First-principles data

Ta on Hf's site in monoclinic HfO2 [P21/c] (charge +1, no free-carrier scattering, 1e20 defects/cm³, averaged over directions) was studied in PBEsol (partly with r2SCAN force constants) + T-matrix and Boltzmann transport (remark: the same calculation in r2SCAN missed its lab check on dopants that give free carriers; the defect's scattering is probably a little low; the change in the bonds probably reaches beyond the atoms calculated; the host's anharmonic force constants fit less well than usual), where its LTC at room temperature with a 20 nm boundary MFP equals 5.27 W/m·K, its LTC at room temperature with a 100 nm boundary MFP equals 8.31 W/m·K and its LTC at room temperature with a 1000 nm boundary MFP equals 11.5 W/m·K.
Within HSE06 (partly with r2SCAN force constants) + T-matrix and Boltzmann transport, Fe at the Al position in corundum (Al2O3) (defect conc. 1E20/cm3, q = +2, 3 unpaired e⁻, directional avg., excl. free-carrier scattering) (remark: the same calculation in r2SCAN missed its lab check on dopants that give free carriers; the defect's scattering is probably a little low; leaves out scattering by the defect's spin or reorientation) is found to have a κL (300 K, defect IFC perturbation only) of 33.6 W/m·K.
Within PBEsol (partly with r2SCAN force constants) + T-matrix and Boltzmann transport, arsenic vacancies in GaAs (defect charge +1, concentration 1e20 cm⁻³, carrier-phonon scattering not included) (remark: the same calculation in r2SCAN missed its lab check on dopants that give free carriers; the defect's scattering is probably a little low; a lower structure may have been missed; this charge state may not be the stable one) is found to have a LTC at room temperature with a 20 nm boundary MFP of 4.01 W/m·K, a LTC at room temperature with a 100 nm boundary MFP of 6.22 W/m·K and a LTC at room temperature with a 1000 nm boundary MFP of 8.96 W/m·K.
Within PBEsol (partly with r2SCAN force constants) + T-matrix and Boltzmann transport, Cl at the C position in 3C-SiC (defect charge +1, concentration 1e20 cm⁻³, carrier-phonon scattering not included) (remark: the same calculation in r2SCAN missed its lab check on dopants that give free carriers; the defect's scattering is probably a little low; may not be converged in the phonon mesh; from a small supercell, whose images affect the defect strongly) is found to have a κL (300 K, defect IFC perturbation only) of 242 W/m·K.
Interstitial Ti in C [Fd-3m] (neutral, 1e20 defects/cm³) was studied in PBEsol (partly with r2SCAN force constants) + T-matrix and Boltzmann transport (remark: the same calculation in r2SCAN missed its lab check; from a small supercell, whose images affect the defect strongly), where its lattice thermal conductivity κL at room temperature with the defect modeled as a massless force-constant perturbation equals 733 W/m·K.
O in an interstitial position in BN [F-43m] (q = +1, 1 unpaired spin, defect density 1e20 cm⁻³, without phonon-carrier scattering) was studied in r2SCAN + T-matrix and Boltzmann transport (remark: this method missed its lab check on dopants that give free carriers; the defect's scattering is probably a little low; leaves out scattering by the defect's spin or reorientation), where its LTC at room temperature with a 20 nm boundary MFP equals 55.9 W/m·K, its LTC at room temperature with a 100 nm boundary MFP equals 137 W/m·K and its LTC at room temperature with a 1000 nm boundary MFP equals 264 W/m·K.
Within r2SCAN + T-matrix and Boltzmann transport, Sn at the Ga position in GaP (defect charge +1, concentration 1e20 cm⁻³, carrier-phonon scattering not included) (remark: this method missed its lab check on dopants that give free carriers; the defect's scattering is probably a little low) is found to have a κL (300 K, defect IFC perturbation only) of 95.4 W/m·K.
Al on Mg's site in MgO [Fm-3m] (charge +1, no free-carrier scattering, 1e20 defects/cm³) was studied in HSE06 (partly with r2SCAN force constants) + T-matrix and Boltzmann transport (remark: the same calculation in r2SCAN missed its lab check on dopants that give free carriers; the defect's scattering is probably a little low), where its κL (300 K, defect IFC perturbation only) equals 50.2 W/m·K.
Within PBEsol (partly with r2SCAN force constants) + T-matrix and Boltzmann transport, Hf at the In position in bixbyite In2O3 (In(C2) site, q = +1, without phonon-carrier scattering, n_def = 1e20 cm⁻³) (remark: the same calculation in r2SCAN missed its lab check on dopants that give free carriers; the defect's scattering is probably a little low) is found to have a LTC at room temperature with a 20 nm boundary MFP of 3.50 W/m·K, a LTC at room temperature with a 100 nm boundary MFP of 5.84 W/m·K and a LTC at room temperature with a 1000 nm boundary MFP of 9.77 W/m·K.
W at the In position in InP (q = +1, S = 2/2, without phonon–carrier scattering, n_def = 1×10²⁰ cm⁻³) was studied in HSE06 (partly with r2SCAN force constants) + T-matrix and Boltzmann transport (remark: the same calculation in r2SCAN missed its lab check on dopants that give free carriers; leaves out scattering by the defect's spin or reorientation), where its lattice thermal conductivity at room temperature with defect scattering from the mass difference only equals 37.3 W/m·K.
Na in an interstitial position in zinc-blende BP [F-43m] (defect charge +1, concentration 1e20 cm⁻³, carrier-phonon scattering not included) was studied in r2SCAN + T-matrix and Boltzmann transport (remark: this method missed its lab check on dopants that give free carriers), where its LTC at room temperature with a 20 nm boundary MFP equals 25.3 W/m·K, its LTC at room temperature with a 100 nm boundary MFP equals 57.9 W/m·K and its LTC at room temperature with a 1000 nm boundary MFP equals 126 W/m·K.
Nb at the Ge position in zinc-blende GeSi [F-43m] (ordered approximant, q = -1 defect with 2 unpaired e⁻, 1E20 defects/cc, free-carrier scattering not included) was studied in PBEsol (partly with r2SCAN force constants) + T-matrix and Boltzmann transport (remark: the same calculation in r2SCAN missed its lab check on dopants that give free carriers; leaves out scattering by the defect's spin or reorientation; from a small supercell, whose images affect the defect strongly; the real, disordered material conducts heat much less well), where its lattice thermal conductivity at room temperature with defect scattering from the mass difference only equals 97.8 W/m·K and its κL (300 K, defect IFC perturbation only) equals 43.3 W/m·K.
Aluminum vacancies in AlN (direction-averaged, q = -3, n_def = 1e20 cm⁻³, carrier-phonon scattering not included) was studied in PBEsol (partly with r2SCAN force constants) + T-matrix and Boltzmann transport (remark: the same calculation in r2SCAN missed its lab check on dopants that give free carriers; the defect's scattering is probably a little low; a lower structure may have been missed; this charge state may not be the stable one; rough, as a distortion around the defect is nearly unstable), where its LTC at room temperature with a 20 nm boundary MFP equals 24.5 W/m·K, its LTC at room temperature with a 100 nm boundary MFP equals 46.6 W/m·K and its LTC at room temperature with a 1000 nm boundary MFP equals 76.4 W/m·K.
Within HSE06 (partly with r2SCAN force constants) + T-matrix and Boltzmann transport, P on Ga's site in wurtzite GaN [P63mc] (charge +2, no free-carrier scattering, 1e20 defects/cm³, averaged over directions) (remark: the same calculation in r2SCAN missed its lab check on dopants that give free carriers; the defect's scattering is probably a little low) is found to have a LTC at room temperature with a 20 nm boundary MFP of 16.3 W/m·K, a LTC at room temperature with a 100 nm boundary MFP of 36.6 W/m·K and a LTC at room temperature with a 1000 nm boundary MFP of 78.0 W/m·K.
Within PBEsol (partly with r2SCAN force constants) + T-matrix and Boltzmann transport, Zn in an interstitial position in Si (neutral charge state) (remark: the same calculation in r2SCAN missed its lab check; from a small supercell, whose images affect the defect strongly) is found to have a κL at room temperature with 1 × 10¹⁷ defects/cm³ of 131 W/m·K, a phononic thermal conductivity at room temperature with 1 × 10¹⁸ defects per cubic centimeter of 127 W/m·K, a lattice thermal conductivity at room temperature for a defect concentration of 1 × 10¹⁹ cm⁻³ of 108 W/m·K, a 300 K lattice thermal conductivity at a defect density of 1E20 cm-3 of 64.0 W/m·K and a κ_lat(300 K) at a defect concentration of 1×10²¹ cm⁻³ of 25.6 W/m·K.
Ca at the In position in InAs (defect charge -1, carrier-phonon scattering not included) was studied in r2SCAN + T-matrix and Boltzmann transport (remark: this method missed its lab check on dopants that give free carriers; the defect's scattering is probably a little low; the host's gap nearly or wholly closes in this functional), where its κL at room temperature with 1 × 10¹⁷ defects/cm³ equals 24.1 W/m·K, its phononic thermal conductivity at room temperature with 1 × 10¹⁸ defects per cubic centimeter equals 23.4 W/m·K, its lattice thermal conductivity at room temperature for a defect concentration of 1 × 10¹⁹ cm⁻³ equals 19.5 W/m·K, its 300 K lattice thermal conductivity at a defect density of 1E20 cm-3 equals 11.4 W/m·K and its κ_lat(300 K) at a defect concentration of 1×10²¹ cm⁻³ equals 5.18 W/m·K.
Within PBEsol (partly with r2SCAN force constants) + T-matrix and Boltzmann transport, Er at the Ga position in beta-Ga2O3 [C2/m] (charge-neutral defects at octahedral gallium sites, mean over crystal directions) (remark: the same calculation in r2SCAN missed its lab check) is found to have a κL at room temperature with 1 × 10¹⁷ defects/cm³ of 17.0 W/m·K, a phononic thermal conductivity at room temperature with 1 × 10¹⁸ defects per cubic centimeter of 16.9 W/m·K, a lattice thermal conductivity at room temperature for a defect concentration of 1 × 10¹⁹ cm⁻³ of 16.1 W/m·K, a 300 K lattice thermal conductivity at a defect density of 1E20 cm-3 of 12.8 W/m·K and a κ_lat(300 K) at a defect concentration of 1×10²¹ cm⁻³ of 7.01 W/m·K.
In at the Al position in AlAs (electrically neutral, 1x10^20 defects/cc) was studied in PBEsol (partly with r2SCAN force constants) + T-matrix and Boltzmann transport (remark: the same calculation in r2SCAN missed its lab check), where its LTC at room temperature with a 20 nm boundary MFP equals 6.64 W/m·K, its LTC at room temperature with a 100 nm boundary MFP equals 13.6 W/m·K and its LTC at room temperature with a 1000 nm boundary MFP equals 23.0 W/m·K.
Ge at the B position in cubic BAs (defect charge +1, carrier-phonon scattering not included) was studied in PBEsol (partly with r2SCAN force constants) + T-matrix and Boltzmann transport (remark: the same calculation in r2SCAN missed its lab check on dopants that give free carriers; from a small supercell, whose images affect the defect strongly), where its κL at room temperature with 1 × 10¹⁷ defects/cm³ equals 1240 W/m·K, its phononic thermal conductivity at room temperature with 1 × 10¹⁸ defects per cubic centimeter equals 1100 W/m·K, its lattice thermal conductivity at room temperature for a defect concentration of 1 × 10¹⁹ cm⁻³ equals 604 W/m·K, its 300 K lattice thermal conductivity at a defect density of 1E20 cm-3 equals 193 W/m·K and its κ_lat(300 K) at a defect concentration of 1×10²¹ cm⁻³ equals 65.7 W/m·K.
Within r2SCAN + T-matrix and Boltzmann transport, B at the Ga position in ZnInGaO4 [R3m] (ordered model, q = 0, defect density 1e20 cm⁻³, orientational average) (remark: this method missed its lab check; the real, disordered material conducts heat much less well) is found to have a LTC at room temperature with a 20 nm boundary MFP of 4.80 W/m·K, a LTC at room temperature with a 100 nm boundary MFP of 8.21 W/m·K and a LTC at room temperature with a 1000 nm boundary MFP of 14.1 W/m·K.